Calculated properties

α-cristobalite SiO2(101) with 4.9 single silanols per nm², gain peak (mostly the C-H stretch of CH bonded to two C and Ru; the lower in wavenumber of 2 such) in the infrared difference spectrum (after less before, reacting groups only, field normal to the surface, 20 cm-1 line width) of the step Ru(chd)(CO)3 → Ru(chd)(CO)2* + CO (chd = 1,3-cyclohexadiene), 1.6 nm² cell | r2SCAN+rVV10 (remark: not checked against measurements; the product may have lower forms) | IR intensity increase ΔI per cell, as one line of the same peak height 12 km/mol
bare Ru(0001), gain peak (mostly the C-H stretch of CH3 bonded to C; the higher in wavenumber of 2 such) in the infrared difference spectrum (after less before, reacting groups only, field normal to the surface, 20 cm-1 line width) of the step Cu(acac)2 → Cu(acac)* + acac*, 1.0 nm² cell | r2SCAN+rVV10 (remark: not checked against measurements; the product may have lower forms) | IR intensity increase ΔI per cell, as one line of the same peak height 7.9 km/mol
amorphous InGaZnO4 surface with 6.9 OH groups per nm², gain peak (mostly the O-H stretch of OH bonded to Ga and Ti) in the infrared difference spectrum (after less before, reacting groups only, field normal to the surface, 20 cm-1 line width) of the step O-H* + TiCl4 → O-TiCl3* + HCl, 1.2 nm² cell | r2SCAN+rVV10 (remark: not checked against measurements; one small patch, and a learned potential made the glass; the product may have lower forms) | IR intensity increase ΔI per cell, as one line of the same peak height 27 km/mol
otherwise H-saturated Si(110) surface, gain peak (mostly the antisymmetric C-H stretch of CH3 bonded to Ga) in the infrared difference spectrum (after less before, reacting groups only, field normal to the surface, 20 cm-1 line width) of the step Ga(CH3)3(g) → Ga(CH3)2* + CH3* (at two bonded surface atoms (bare Si and bare Si)), 1.3 nm² cell | r2SCAN+rVV10 (remark: not checked against measurements; the product may have lower forms) | IR intensity increase ΔI per cell, as one line of the same peak height 7.9 km/mol